Simulation summary

## Pb2HgS3 (C2/m), (010) surface, 14.8 Å film
HSE06 results
theoretical smallest direct gap: 1.678 eV

## orthorhombic At3La (Cmcm)
rVV10 results
theoretical smallest direct gap: 1.580 eV

## LaCuS2 (P3m1)
HSE06 results
theoretical smallest direct gap: 3.053 eV

## Br6GeTlY, (11-20) thin film, approximately 14 Å thick, indexed in the unit cell of the ordered structure
HSE06 results
theoretical smallest direct gap: 4.077 eV